gallium(III) arsenide, Re-for-Ga substitution, 1/16 substitution | HSE06 hybrid DFT | theoretical maximum bandgap in the neighbourhood of the Fermi energy: 1.250 eV | theoretical occupied-unoccupied gap: 1.250 eV; vs measured: undoped GaAs (F-43m): band gap 1.4 eV (300 K)